Formula & Space group & Case & Theory & Remark & Result \\
\hline
bare TiN(100) & - & surface N atom (bonded to 5 Ti, and to Co of the adsorbate; 0.1 Å below the adsorbate-free surface's top heavy atom) beside intact adsorbed CoCp(CO)2, coverage 0.86 per nm² & r²SCAN ΔSCF on r²SCAN+rVV10 geometries & its lab check passed, but had no case like this; partly dissociated, with a bond stretched by over 18% & core-level N 1s binding-energy shift (relative to the substrate's own line) 0.05 eV; initial-state part of the N 1s shift (relative to the substrate's own line) 0.10 eV; final-state (screening) part of the N 1s shift (relative to the substrate's own line) -0.05 eV \\
amorphous Ga-Zn oxide (Ga:Zn = 5:1) & - & Ga atom (bonded to 4 O; 3.62 Å from the defect) at an O vacancy holding one H (charge +1; as H on metal; the missing O was bonded to 2 Ga and 1 Zn; nearest metals Ga at 1.6 Å, Zn at 2.3 Å, Ga at 2.8 Å, Ga at 2.8 Å and Ga at 3.2 Å) & r2SCAN & such values missed their lab check; a learned potential made the glass & quadrupole coupling C_Q of ⁷¹Ga 26.7 MHz; field-gradient asymmetry η 0.57 \\
amorphous InGaZnO_x (In/Ga/Zn molar ratio 5/1/6) & - & O atom (bonded to 3 In and 1 Zn; 2.64 Å from the defect) at interstitial H (charge +1; as a hydroxyl; nearest metals In at 2.6 Å, Zn at 2.7 Å, In at 2.8 Å, In at 2.8 Å and Ga at 2.9 Å) & HSE06 on r²SCAN geometries & such values missed their lab check; a learned potential made the glass & quadrupole coupling C_Q of ¹⁷O -3.63 MHz \\
cubic zinc telluride & F-43m & Hᵢ defect, total spin moment of 0 μB in the +1 charge state and 1 μB in the 0 charge state & r2SCAN & one charge is never the lowest (negative U) & mass-weighted displacement ΔQ between the charge states (+1/0) 4.21 amu^½ Å; largest displacement of an atom between the charge states (+1/0) 0.29 Å \\
hexagonal AlTi₂C & P6₃/mmc & Feᵢ defect & optB86b-vdW on r²SCAN geometries & not checked against measurements & solution energy (against bulk Fe) 1.22 eV \\
cubic gallium monoarsenide & - & B_Ga–Ga_As center, charge +1, spin 1/2, about Cs symmetry, nucleus: As with 1 B at 2.14 Å and 3 Ga at 2.47 to 2.49 Å, 3.47 Å from the atom with the most spin, mean of 2 alike & PBEsol on HSE06 geometries & probably depends on the cell's size; the isotropic part lacks core polarization; in a test radical the isotropic part was over 25% off the all-electron value & isotropic ⁷⁵As hyperfine coupling a 17.2 MHz; axial ⁷⁵As hyperfine coupling b (A∥ = a + 2b) 4.03 MHz \\
In vacancy near where Al₂O₃ meets the cation-terminated (001) face of In₀.₅Ga₀.₅As & - & in the In₀.₅Ga₀.₅As slab, 0.3 Å away from its lower cation-terminated (001) boundary with Al₂O₃ (interface no. 2), bonded neighbours 2 As and 3 O & r2SCAN & one site in one model; the defect moves or rebonds away from this site; includes a wider rearrangement of the stack; not converged with the cell's size; the same calculation in HSE06 missed its lab check & transition level above valence band of In0.5Ga0.5As (+1/-1) 0.14 eV \\
reaction CoCp2* → Co(cyclo[CCHCHCHCH])(Cp)* + H* on Co/Si-terminated CoSi(100) & - & - & harmonic transition-state theory on optB88-vdW//rev-vdW-DF2 & the same calculation in rev-vdW-DF2 missed its lab check on barriers; an adsorbate's ring lies on the surface, and has nearly left its metal & log10 of the backward rate constant in s⁻¹ (300 °C, per site at unit coverages) 2.8 \\